Simulation summary

We ran r2SCAN on r2SCAN+rVV10 geometries on a polar o-phase (Pca21) HfO2 (100) film with 6 layers of metal ions and vacuum on both sides (polarization along c, 1×2 supercell of 51 Å², unpassivated, 1 Ca on Hf sites plus 1 V_O, dopants in the central layers) (remark: not checked against measurements; the doped film is only metastable; includes a rearrangement of a face) and found that its solution energy (taking up rock-salt CaO and giving off monoclinic HfO2) is 1.294 eV per Ca and its magnitude of the change on doping in the vacuum-level step is 0.53 eV.
When a polar o-phase (Pca21) ZrO2 (100) film with 6 layers of metal ions and vacuum on both sides (clean 1×2 slab, polar direction c, 1 V_O and 1 substitutional Ca on Zr sites per 51 Å² cell, dopants in cation layer 1 (surface)) is calculated with r2SCAN+rVV10 (remark: not checked against measurements; the doped film is only metastable), the solution energy (taking up rock-salt CaO and giving off monoclinic ZrO2) is -0.074 eV per Ca and the change on doping in the vacuum-level step (face near the dopants minus far face) is -0.69 eV.